Computed values

When a four-coordinate vacancy with one La neighbor in the polar phase of HfO2 at a relative chemical potential Δμ(O) of −4.5 eV is calculated with r2SCAN (Freysoldt) (remark: Fermi level 2 eV below the conduction edge), the ΔE_f is 2.65 eV.